* bare W(110), tetrakis(dimethylamido)hafnium adsorbed on a full inhibitor layer of trimethylamine (bound by NMe3 → C3H8N* + ½ H2; 3.4 per nm²), 1.48 nm² cell: r²SCAN+rVV10 (remark: not checked against measurements) molecular adsorption energy, E(surface + molecule) − E(surface) − E(molecule) -0.75 eV